According to ωB97X-D3(BJ), the gas-phase oxidative addition Ir(MeCp) + Cl2 → Ir(MeCp)Cl2 has a reaction entropy change ΔS at 298 K and a pressure of 1 bar of -170.4 J/(mol K) and a zero-point vibrational energy contribution to the heat of reaction of 10.5 kJ mol⁻¹. At the r²SCAN ΔSCF on r²SCAN+rVV10 geometries level, an N atom (bonded to 2 C and Hf) of intact adsorbed HfCp(NMe2)3 on clean Rh(111) surface (coverage 1.01 × 10¹⁴ cm⁻²) (remark: its lab check passed, but had no case like this; partly dissociated, with a bond stretched by over 18%; the hole is probably overscreened in this small cell; a charge-transfer final state, so the main line may lie higher) shows a binding energy of the N 1s photoemission line (zero at the Fermi level, calibrated using one measured line) of 398.09 eV. At the DFT-PBEsol level, boron arsenide (F4̄3m, #216) (pure shear stress on the (001) plane in the [110] direction) (remark: the same calculation in r2SCAN missed its lab check) shows a theoretical strength in shear τ_th (first local maximum of the Cauchy stress) of 30.0 GPa. According to rev-vdW-DF2, an ordered monolayer of the alcohol C8H18O (R-OH → RO* + H*, R = octyl, H* on a surface anion) on bare GaN(10-10) (remark: this kind of calculation missed its lab check) has a coverage Γ of lowest E per molecule (tested at 2.43, 3.04 and 4.06) of 3.04 molecules/nm². According to r²SCAN+rVV10//rev-vdW-DF2, the reaction HCl* → Cl* + H* on Si-terminated Mo3Si(110) precovered with 11.8 N per nm² (1.35 nm² cell) (remark: the same calculation in rev-vdW-DF2 missed its lab check on clean surfaces' barriers; the surface itself rearranges; the layer rearranges into a lower form than its reference; an adsorbed state may be short-lived; the layer has a lower arrangement that the search missed; counts from the reactant's rearranged layer; the top may be too high, as its layer is in a higher form than the reactant's; may include a further rebuilding of the surface; the barrier may be far too high, as the top wasn't joined to the reactant; no saddle, as the path falls straight to the products) has a proposed-path barrier height above the adsorbed initial state of 0.40 eV. According to DFT-r2SCAN, a V(Cd)-Cl(Te) pair in cadmium telluride (net charge -1 e) has an average Bader charge of 3 Cd atoms 3.5 Å from the defect center of 0.70 e, an average Bader charge of 3 Te atoms 3.5 Å from the defect center of -0.52 e, an average Bader charge of 6 Cd atoms 4.8 Å from the defect center of 0.58 e, an average Bader charge of 3 Te atoms 5.6 Å from the defect center of -0.59 e and an average Bader charge of 3 Cd atoms 5.9 Å from the defect center of 0.58 e. At the DFT-HSE06 level, oxygen vacancy (V_O) in amorphous indium tin zinc oxide with In:Sn:Zn = 1:1:1 (mean value over the sites) (remark: a learned potential made the glass; not checked against measurements; the RPA puts such levels lower in energy; leaves out sites that trap nothing, so probably too deep for the whole film; some of its traps are shallow in r2SCAN, and may ionise in a larger cell) shows a trap depth E_c − E_t (0/2+) of -0.41 eV, a (+2/0) charge transition level below the conduction band minimum, after any downhill hop in each charge state of -0.53 eV and an E_C − ε(+2/0), both charge states at one site of -0.10 eV. At the r²SCAN ΔSCF on r²SCAN+rVV10 geometries level, a Cl atom (bonded to Ge, and to Hf of the surface) of intact adsorbed GeCl4 on amorphous HfO₂ bearing 6.7 OH groups per square nanometer (coverage 0.84 × 10¹⁴ cm⁻²) (remark: not checked against measurements; one small patch, and a learned potential made the glass; at best metastable, as a reacted form is lower) shows a Cl 2p3/2 core-level shift (CLS) from the line of Cl bound to Ge in gas-phase GeCl₄ of -3.43 eV, a Cl 2p3/2 BE shift, initial-state part (reference: Cl bonded to Ge in gas-phase GeCl₄) of -2.07 eV and a final-state relaxation contribution to the Cl 2p3/2 chemical shift from chlorine bonded to germanium in the free GeCl₄ molecule of -1.36 eV. According to DFT-PBEsol, the band of the antisymmetric Si-O stretch of O bonded to two Si (one mode per cell) at the reacting site before the step O-SiMe3* + MoO2Cl2 → O-MoO2Cl* + SiMe3Cl (earlier: SiMe3(NMe2) binds at O-H and loses NMe2 as HNMe2) on low-cristobalite SiO₂(101) (single-silanol coverage: 4.9 nm⁻²) (1.6 nm² surface cell) (remark: not checked against measurements) has an integrated IR absorption intensity per cell, polarised along the surface normal of 350 km/mol. According to rev-vdW-DF2, MoOCl₄ at Si-terminated MoSi₂(112) (tetragonal polymorph) precovered by 3.2 N(CH₃)₂ per nm² (supercell area of 1.24 nm²) (remark: this method missed its lab check on clean surfaces) has a chemisorption or physisorption energy (negative if bound) of -2.59 eV. According to RPBE//r²SCAN+rVV10, the reaction Br(g) → Br(surface) on initially clean GaAs(110) after adsorption of 8.9 Br atoms per nm² (1.35 nm² supercell) (remark: r2SCAN+rVV10 missed its lab check on metals; a rebuilt layer, which a real surface needn't reach) has an integral reaction energy at this coverage, averaged from zero coverage of -2.23 eV. At the HSE06 on r²SCAN geometries level, an O atom (bonded to 1 In, 1 Ga and 1 Zn; 3.59 Å from the defect) at an O vacancy with one H 2.7 Å away (charge -1; as H on metal; the missing O was bonded to 4 In; the metals nearest to the vacant site are In at 1.9 Å, In at 2.3 Å, In at 2.6 Å, In at 2.7 Å and In at 2.8 Å) in amorphous In-Ga-Zn oxide (In:Ga:Zn = 3:1:1) (remark: such values missed their lab check; a learned potential made the glass; it may ionize in a larger cell; metals trap two of the electrons, and in HSE06 such forms are almost never as stable as charge +1) shows a C_Q(¹⁷O) of 5.52 MHz. According to a mean-field microkinetic model on RPBE//rev-vdW-DF2 (worse than guessing on published processes), the Ti₅Si₃ film grown by thermal ALD from sequential TiI₄ and SiH₃N(CH₃)₂ exposures, in that order, on Si/Ti-terminated Ti₅Si₃(0001) (doses: 10 Pa for 2 s then 100 Pa for 10 s, with 5 s purges) (remark: this model missed its lab check; no growth of Ti5Si3; that may be false, as this functional puts deposition too far uphill) has a net Si loading per cycle at T = 100 °C of 0.00 atoms/nm², a net Ti loading per cycle at T = 100 °C of 0.00 atoms/nm², a net Si loading per cycle at T = 200 °C of 0.00 atoms/nm², a net Ti loading per cycle at T = 200 °C of 0.00 atoms/nm², a net Si loading per cycle at T = 300 °C of 0.00 atoms/nm² and a net Ti loading per cycle at T = 300 °C of 0.00 atoms/nm². According to DFT (LDA), monoclinic (P21/c) Hf0.5Zr0.5O2 with Sc on 3.12% of the cation sites and H on 1.56% of the anion sites (stress-free, one quasi-random Zr16Hf15ScO63H cell) has a mean static k value at fixed strain of 18.2, a lowest principal clamped static permittivity ε^S of 15.0, a middle eigenvalue of the static dielectric tensor at fixed strain of 19.0 and a maximum principal value of the clamped static dielectric tensor (constant strain) of 20.7. At the rev-vdW-DF2 on r²SCAN+rVV10 geometries level, the reaction Sn-O + NH3 → Sn-NH2 + H-O of one molecule with one Sn-O bond in amorphous phase of SnO₂ (attack on Sn bonded to 5 O, cleaving one typical 2.07 Å bond to O that links 3 Sn, at 113° and 128° to that bond) (remark: barely checked against measurements; a learned potential made the glass; other bonds change too; probably about 0.2 eV too low, to judge by coupled cluster on molecules; the search is unsure in glasses with a metal; the attacked bond doesn't fully break; includes a lasting rearrangement of the glass) shows a saddle-point energy (isolated molecule + pristine glass taken as zero) of 3.53 eV. At the DFT-r2SCAN level, an O atom (bonded to 4 In at 2.14 to 2.32 Å) in In₂O₃ (amorphous) (quenched, defect-free, sample ID 5) (remark: such values missed their lab check; a learned potential made the glass) shows a C_Q(¹⁷O) of -2.51 MHz and a η_Q of 0.63. According to LAK on r²SCAN geometries, an O atom (bonded to 1 In and 2 Zn; 3.66 Å from the defect) at interstitial H (charge +1; as a hydroxyl; nearest metals Zn at 2.6 Å, Ga at 2.8 Å, In at 2.8 Å, In at 2.8 Å and Ga at 2.9 Å) in amorphous oxide with a metal composition of In:Ga:Zn = 2:1:3 (remark: such values missed their lab check; a learned potential made the glass; includes a lasting rearrangement of the glass) has a C_Q(¹⁷O) of 4.63 MHz. According to ωB97M-V/C-PCM//B3LYP-D4, Si-Si bond cleavage in SiH(SiH₃)₂-SiH₃ (a cluster model of silicon) by OH⁻ in aqueous solution (extra explicit waters: 2, etchant: 1 M, mechanism: associative) (remark: this method missed its lab check) has a Gibbs free energy of the reactant complex relative to the separated reactants at 25 °C of 37.0 kJ mol⁻¹, a ΔG of TS1 for Si-O bond formation at 25 °C with respect to the separate reactants of 30.0 kJ mol⁻¹, a ΔG of the first intermediate (adduct) vs. separated reactants at 25 °C of 9.3 kJ mol⁻¹, a free energy of the Si–Si cleavage transition state TS2 at 25 °C relative to the reactants at infinite separation of 38.1 kJ mol⁻¹, a G_rel of intermediate 2 after bond scission and attachment of a new group to the center (25 °C, reference: separated reactants) of 23.3 kJ mol⁻¹ and a ΔG‡ for H transfer via TS3 measured from the separated reactants at 25 °C of 26.5 kJ mol⁻¹. According to r²SCAN+rVV10, a 6-atom Nb cluster on monolayer 1T-HfS2 (unreacted with the surface) (remark: this method missed its lab check; rests on an intact structure that is metastable against reacting with the surface) has a heaped or upright form energy, taken relative to the flat-lying form of -1.13 eV. At the DFT-r2SCAN level, an O atom (bonded to 2 In and 2 Zn; 3.83 Å from the defect) at an O vacancy (charge +2; the missing O was bonded to 2 In and 2 Zn; nearest metals In at 2.2 Å, Zn at 2.2 Å, In at 2.3 Å, Zn at 2.8 Å and Zn at 3.4 Å) in amorphous In-Zn oxide (In:Zn = 1:2) (remark: not checked against measurements; a learned potential made the glass; without the cell's charged background, about 0.2 eV higher per unit of positive charge; with the core hole its sign may differ) shows an O 1s binding energy shift in the initial-state approximation, relative to the O mean in the pristine film of 0.44 eV and an initial-state O 1s core-level binding energy shift relative to the same atom in the defect-free structure of -0.15 eV. According to HSE06-D3(BJ)//r²SCAN+rVV10, the ligand transfer F* + BF2Cl → Cl* + BF3, which hands Cl to a top Hf atom (originally bonded to 6 F) on HfF₄(100) surface (1.52 nm² supercell) (remark: not checked against measurements) has an energy of the deepest well located, relative to the separated reactants of -1.10 eV and a ΔE_rxn from the most strongly bound state found to the separated products of 0.64 eV. At the DFT-PBEsol level, the band of the antisymmetric Si-C stretch of CH3 bonded to Si (mixed with the Al-O stretch of OH bonded to two Al; 2 modes per cell) at the reacting site before the step O-SiMe3* + Al2Me6 → O-Al2Me5* + SiMe4 (earlier: SiMe3(NMe2) binds at O-H and loses NMe2 as HNMe2) on hydroxylated α-Al₂O₃(0001) with a bridging OH density of 15.3 nm⁻² (1.4 nm² surface cell) (remark: not checked against measurements; rough, from few k-points) shows a sum of the two in-plane components of the infrared intensity per cell of 33 km/mol. According to DFT-PBEsol, polar orthorhombic (Pca21) Hf₀.₂₅Zr₀.₇₅O₂ with Si on 6.25% of the cation sites (zero pressure, one Zr₂₃Hf₇Si₂O₆₄ SQS) (remark: not checked against measurements; a more distorted form of the stress-free polar phase is lower) has a unit-cell dimension a of 5.280 Å, a b of 5.014 Å and a lattice parameter c of 5.037 Å. According to RPBE, a single fluorine atom on the (100) face of palladium (remark: not checked against measurements; the slab's magnetism may be an artefact) has an adatom adsorption energy, E_ads = E(slab+atom) − E(slab) − E(atom) of -3.151 eV. At the optB86b-vdW on r²SCAN geometries level, vacancy-mediated Y diffusion in dimolybdenum carbide (Pbcn, #60) (on the Mo site, paired with a V_Mo, axes a < c < b) (remark: not checked against measurements) shows a solute–vacancy binding energy (positive = attractive) of 1.11 eV. At the r²SCAN+rVV10 level, an interstitial H defect in the near-interface region of an amorphous HfO₂/monolayer WSe₂ stack (4.0 Å from interface 1 in a-HfO₂, bonded to 1 O for q = +1 and to 2 Hf for q = -1) (remark: one site in one model; the same calculation in HSE06 missed its lab check) shows a (+1/-1) charge transition level above the VBM of monolayer WSe₂ of 0.84 eV. According to HSE06 on r²SCAN geometries, a Ga atom (bonded to 4 O; 3.44 Å from the defect) at an O vacancy holding one H (charge +1; as H on metal; the missing O was bonded to 3 Ga; nearest metals Ga at 1.7 Å, Ga at 2.1 Å, Ga at 2.2 Å, Ga at 3.4 Å and Ga at 3.6 Å) in amorphous indium-gallium oxide (1:5 In:Ga) (remark: such values missed their lab check; a learned potential made the glass; the structure isn't a minimum in HSE06) has a gallium-71 quadrupolar coupling C_Q of 19.2 MHz. According to LAK on r²SCAN geometries, GaAs (F-43m) with Zr on 6.25% of the Ga sites (1.4×10²¹ cm⁻³) (periodic array of neutral dopants, at the undoped r2SCAN lattice, no spin-orbit coupling) (remark: not checked against measurements) has a mean energy of the lowest Zr d minority-channel level in the conduction band above the VB edge of 2.43 eV, a low-energy edge of the first minority-spin zirconium d level in the conduction band, referenced to the valence band top of 1.86 eV, a top of the lowest minority-spin Zr d level in the conduction band above the valence band edge of 3.29 eV, an electron filling of the lowest spin-minority Zr d-derived level in the conduction band of 0.0 % and a Zr-projected weight of the lowest spin-minority Zr d state in the conduction band of 42 %. According to ωB97M-V/SMD//B3LYP-D4, the first transition state in the aqueous oxidation of the Si-H bond of SiH2(CH3)-H (a cluster model of hydrogen-rich SiC or SiCO) by HO2⁻ (3 further explicit waters, etchant at 1 mol/L, multistep oxidation; at this point: Si-O forms) has a Si-H Wiberg bond order (bond to the leaving group) of 0.85, a q_IAO(central Si) of 0.82 e, an IAO charge q(H) of the leaving atom of -0.24 e and a Wiberg bond order of the Si–O bond being formed of 0.16. According to rev-vdW-DF2, palladium incorporated at one Al lattice site 5.3 Å beneath the Al₃Ta(110) surface (Al-terminated) has a vertical position of Pd above the clean surface's outermost atoms of -5.37 Å, a Δr(Pd) relative to the lattice site of 0.03 Å, a minimum Pd–Al interatomic distance of 2.64 Å, a minimum Pd–Ta interatomic distance of 2.92 Å, a partial charge on Pd from Bader analysis of -1.86 e and a maximal displacement magnitude among host atoms of 0.12 Å. At the DFT-HSE06 level, Y(Ti) in anatase (titania) (charge 0, spin 1/2, about C2v symmetry, nucleus: Ti with 6 O at 1.82 to 2.14 Å, 2.14 Å from the atom with the most spin, mean of 2 alike) (remark: a lower, rearranged state exists) shows a smallest-magnitude principal value of the ⁴⁷Ti hyperfine tensor of 2.47 MHz, a ⁴⁷Ti hyperfine matrix eigenvalue with the second-largest absolute value of 2.81 MHz, a largest-magnitude principal value of the ⁴⁷Ti hyperfine tensor of 3.00 MHz and a core correction A_1c to the isotropic ⁴⁷Ti HFCC of -0.94 MHz. According to PBE0-D3(BJ)/SMD//B3LYP-D4 with 12 explicit outer waters, the displacement of 4 H₂O from [Bi(H₃SiO₄)(H₂O)₇]²⁺(aq) by H₃SiO₄⁻(aq) to form [Bi(H₃SiO₄)₂(H₂O)₃]⁺(aq) (ligand, in any protonation state: silicate) (remark: the same calculation in ωB97M-V/SMD missed its lab check; the method's mean absolute error on like measurements is 3.3 log units; a structure keeps a stray imaginary mode) has a log10 of the complex formation constant at 25 °C of 11.3.